With EV93, we obtain for the (11-20) surface of Ba2MgAu6Al (space group R-3m) (10.3 Å film) a density of states within about 0.2 eV of the Fermi energy of 0.404 states/eV per atom. With TM, we obtain for AgCu6 (11-20) (space group R-3) (6.8 Å film) a density of states within about 0.2 eV of the Fermi energy of 0.353 states/eV per atom. With LDA (VWN), we obtain for a slab cut parallel to the (001) plane of CeTeCl (about 8 Å thick) a density of states within about 0.2 eV of the Fermi energy of 3.927 states/eV per atom, a spin polarisation of the electronic states near the Fermi level of 99.70 % and a highest spin magnetic moment among all atomic sites of 1.002 Bohr magnetons. With HSE12, we obtain for a slab cut parallel to the (10-10) plane of YbZnPb (about 8 Å thick, with Cd for the outermost Zn) (remark: doubtful) a density of states within about 0.2 eV of the Fermi energy of 0.453 states/eV per atom. Calculations on Ru4Ni3 (space group C2/m) with MS-PBEl yield a density of states within about 0.2 eV of the Fermi energy of 1.024 states/eV per atom. Calculations on TaRuCo2 (100) (space group I4/mmm) (5.5 Å film) with GGA-PBEsol yield a density of states within about 0.2 eV of the Fermi energy of 1.489 states/eV per atom. With r²SCAN, we obtain for W2Mo8Cr (100) (space group C2/m) (22.9 Å film) a density of states within about 0.2 eV of the Fermi energy of 0.657 states/eV per atom. With DFT-LDA, we obtain for L10 FeNi (110) (space group P4/mmm) (5.2 Å film) a density of states within about 0.2 eV of the Fermi energy of 1.030 states/eV per atom, a spin polarisation of the electronic states near the Fermi level of -58.92 % and a highest spin magnetic moment among all atomic sites of 2.912 Bohr magnetons. With r²SCAN+D3(BJ)-ATM, we obtain for Zr2Ag3 (100) (space group P4/nmm) (5.2 Å film) a density of states within about 0.2 eV of the Fermi energy of 0.870 states/eV per atom. With HSE, we obtain for the (100) surface of HfZrAs2S2 (space group Imm2) (5.3 Å film) (remark: doubtful) a density of states within about 0.2 eV of the Fermi energy of 0.320 states/eV per atom. With optB88-vdW, we obtain for MgNb2Ir3 (110) (space group P4/mmm) (4.1 Å film) (remark: doubtful) a density of states within about 0.2 eV of the Fermi energy of 0.715 states/eV per atom. Calculations on Mg3La4Ge (space group P4/mmm) with GGA-PBEsol yield a density of states within about 0.2 eV of the Fermi energy of 0.954 states/eV per atom, a G_Hill of 22.99 GPa, a Hill-averaged Young's modulus of 58.18 GPa, an elastic modulus C11 of 65.29 GPa, an elastic modulus C12 of 36.26 GPa and an elastic modulus C13 of 31.24 GPa.